α-GaN, O_N-Li_Ga complex, most favourable atomic arrangement for each defect charge | HSEsol (remark: not checked against measurements) | lowest principal value of the defect elastic dipole, q = +1, Fermi energy at the valence-band maximum (expansion positive) -0.3 eV | median eigenvalue of Pij for q = +1 and EF = Ev (positive = lattice expansion) 2.9 eV | highest principal component of the elastic dipole tensor, P_max (charge state +1, Fermi level at the valence band maximum, positive for expansion of the host) 8.1 eV